Simulation summary

At the r2SCAN with semicore states level, an O atom (bonded to 2 In, 1 Ga and 1 Zn at 1.88 to 2.24 Å) in amorphous oxide with a metal composition of In:Ga:Zn = 3:2:1 (undefected host, quenched structure no. 3) (remark: such values missed their lab check; a learned potential made the glass) shows a quadrupole coupling C_Q of ¹⁷O of -2.62 MHz.

At the LAK on r2SCAN geometries level, an O atom (bonded to 3 Ga; 2.85 Å from the defect) at an O vacancy holding one H (charge -1; as H on metal; the missing O was bonded to 2 In and 1 Ga; nearest metals In at 1.9 Å, In at 1.9 Å, Ga at 1.9 Å, In at 3.3 Å and Ga at 3.5 Å) in amorphous In-Ga oxide (In:Ga = 1:2) (remark: such values missed their lab check; a learned potential made the glass; metals trap two of the electrons, and in HSE06 such forms are almost never as stable as charge +1) shows a quadrupole coupling C_Q of ¹⁷O of 4.51 MHz.

According to DFT (r2SCAN), an O atom (bonded to 2 In and 2 Zn; 2.75 Å from the defect) at an O vacancy holding two H (charge +2; as one H on metal and a hydroxyl; the missing O was bonded to 3 In and 1 Zn; nearest metals In at 2.1 Å, In at 2.1 Å, In at 2.6 Å, Zn at 2.9 Å and In at 3.2 Å) in amorphous In-Zn oxide (In:Zn = 2:1) (remark: such values missed their lab check; a learned potential made the glass) has a quadrupole coupling C_Q of ¹⁷O of -2.15 MHz and a field-gradient asymmetry η of 0.60.

At the HSE06 on r2SCAN geometries level, an O atom (of a hydroxyl; neighbours Zn at 1.96 Å (which has 3 O), Zn at 2.02 Å (4 O), Zn at 2.04 Å (4 O); H at 1.026 Å; 1.03 Å from the defect) at an O vacancy holding two H (charge +2; as one H on metal and a hydroxyl; the missing O was bonded to 4 Zn; nearest metals Zn at 1.7 Å, Zn at 2.0 Å, Zn at 2.2 Å, Zn at 2.6 Å and In at 3.1 Å) in amorphous indium-zinc oxide (1:5 In:Zn) (remark: such values missed their lab check; a learned potential made the glass; includes a lasting rearrangement of the glass) shows a quadrupole coupling C_Q of ¹⁷O of 3.46 MHz and a field-gradient asymmetry η of 0.66.

At the r2SCAN with semicore states level, an O atom (bonded to 2 Ga and 1 Zn at 1.84 to 1.94 Å) in amorphous In-Ga-Zn oxide (In:Ga:Zn = 1:4:1) (defect-free, quenched sample 8) (remark: such values missed their lab check; a learned potential made the glass) shows a quadrupole coupling C_Q of ¹⁷O of 5.38 MHz.

At the DFT (r2SCAN) level, an O atom (bonded to 3 In and 1 Zn; 3.87 Å from the defect) at an O vacancy (charge +2; the missing O was bonded to 2 In and 1 Zn; nearest metals Zn at 2.1 Å, In at 2.5 Å, In at 2.5 Å, Zn at 2.6 Å and In at 3.4 Å) in amorphous indium-zinc oxide (5:1 In:Zn) (remark: such values missed their lab check; a learned potential made the glass) shows a quadrupole coupling C_Q of ¹⁷O of 3.70 MHz and a field-gradient asymmetry η of 0.16.

According to DFT (r2SCAN), an O atom (bonded to 1 In and 2 Ga; 3.24 Å from the defect) at an O vacancy holding two H (charge 0; as two H on metals; the missing O was bonded to 1 In and 2 Ga; nearest metals Ga at 2.0 Å, In at 2.0 Å, Ga at 2.4 Å, Ga at 3.0 Å and Ga at 3.2 Å) in amorphous In-Ga oxide (In:Ga = 1:5) (remark: such values missed their lab check; a learned potential made the glass) has a quadrupole coupling C_Q of ¹⁷O of 6.11 MHz and a field-gradient asymmetry η of 0.37.

At the HSE06 on r2SCAN geometries level, an O atom (bonded to 3 Ga; 3.60 Å from the defect) at an O vacancy (charge +2; the missing O was bonded to 4 Ga; nearest metals Ga at 2.0 Å, Ga at 2.1 Å, Ga at 2.3 Å, Ga at 2.4 Å and Ga at 3.6 Å) in amorphous Ga-Zn oxide (Ga:Zn = 5:1) (remark: such values missed their lab check; a learned potential made the glass) shows a quadrupole coupling C_Q of ¹⁷O of 5.02 MHz.

According to DFT (r2SCAN), an O atom (bonded to 2 Ga and 1 Zn; 3.23 Å from the defect) at interstitial H (charge +1; as a hydroxyl; nearest metals Ga at 2.3 Å, Ga at 2.6 Å, Ga at 2.7 Å, Ga at 3.1 Å and Ga at 3.3 Å) in amorphous gallium-zinc oxide (2:1 Ga:Zn) (remark: such values missed their lab check; a learned potential made the glass; includes a lasting rearrangement of the glass) has a quadrupole coupling C_Q of ¹⁷O of 6.38 MHz and a field-gradient asymmetry η of 0.26.

According to LAK on r2SCAN geometries, an O atom (bonded to 1 Ga and 2 Zn; 3.33 Å from the defect) at an O vacancy holding one H (charge +1; as H on metal; the missing O was bonded to 1 Ga and 3 Zn; nearest metals Zn at 1.9 Å, Zn at 1.9 Å, Ga at 2.0 Å, Zn at 2.4 Å and Zn at 3.7 Å) in amorphous gallium-zinc oxide (1:1 Ga:Zn) (remark: such values missed their lab check; a learned potential made the glass) has a quadrupole coupling C_Q of ¹⁷O of 5.04 MHz.

According to DFT (r2SCAN), an O atom (bonded to 4 Zn; to 1 Ga and 3 Zn without the defect; 2.68 Å from the defect) at an O vacancy (charge +2; the missing O was bonded to 1 Ga and 2 Zn; nearest metals Zn at 1.7 Å, Ga at 2.6 Å, Zn at 3.1 Å, Zn at 3.2 Å and Ga at 3.3 Å) in amorphous gallium-zinc oxide (1:2 Ga:Zn) (remark: such values missed their lab check; a learned potential made the glass) has a quadrupole coupling C_Q of ¹⁷O of 4.80 MHz and a field-gradient asymmetry η of 0.81.

At the DFT (r2SCAN) level, an O atom (bonded to 2 Ga and 1 Zn; 3.05 Å from the defect) at an O vacancy (charge 0; the missing O was bonded to 1 Ga and 3 Zn; nearest metals Ga at 1.4 Å, Zn at 1.7 Å, Zn at 1.8 Å, Zn at 2.5 Å and Zn at 3.5 Å) in amorphous oxide with a metal composition of In:Ga:Zn = 1:3:6 (remark: such values missed their lab check; a learned potential made the glass) shows a quadrupole coupling C_Q of ¹⁷O of 4.07 MHz and a field-gradient asymmetry η of 0.42.

According to LAK on r2SCAN geometries, an O atom (bonded to 2 In and 1 Ga; 2.01 Å from the defect) at interstitial H (charge +1; as a hydroxyl; nearest metals Ga at 2.3 Å, Ga at 2.6 Å, In at 2.6 Å, In at 3.0 Å and Ga at 3.0 Å) in amorphous oxide with a metal composition of In:Ga:Zn = 2:3:1 (remark: such values missed their lab check; a learned potential made the glass) has a quadrupole coupling C_Q of ¹⁷O of 4.94 MHz.

According to HSE06 on r2SCAN geometries, an O atom (bonded to 1 In, 1 Ga and 1 Zn; 3.30 Å from the defect) at an O vacancy (charge +2; the missing O was bonded to 1 Ga and 3 Zn; nearest metals Zn at 2.3 Å, Zn at 2.4 Å, Zn at 2.6 Å, Ga at 3.0 Å and Zn at 3.4 Å) in amorphous oxide with a metal composition of In:Ga:Zn = 2:1:3 (remark: such values missed their lab check; a learned potential made the glass) has a quadrupole coupling C_Q of ¹⁷O of 5.95 MHz.

According to DFT (r2SCAN), an O atom (bonded to 3 In and 1 Ga; 2.61 Å from the defect) at interstitial H (charge +1; as a hydroxyl; nearest metals In at 2.5 Å, In at 2.6 Å, In at 2.7 Å, In at 2.7 Å and Ga at 3.2 Å) in amorphous indium-gallium oxide (2:1 In:Ga) (remark: such values missed their lab check; a learned potential made the glass; the sign means little, as η is near 1) has a quadrupole coupling C_Q of ¹⁷O of -1.67 MHz and a field-gradient asymmetry η of 0.93.

At the DFT (r2SCAN) level, an O atom (bonded to 2 Ga and 2 Zn; 3.51 Å from the defect) at an O vacancy (charge +2; the missing O was bonded to 1 In, 1 Ga and 1 Zn; nearest metals Zn at 1.9 Å, In at 2.2 Å, Zn at 2.5 Å, Ga at 3.1 Å and Zn at 3.4 Å) in amorphous InGaZnO4 (cooled at 270 K/ps) (remark: such values missed their lab check; a learned potential made the glass; includes a lasting rearrangement of the glass) shows a quadrupole coupling C_Q of ¹⁷O of -2.65 MHz and a field-gradient asymmetry η of 0.64.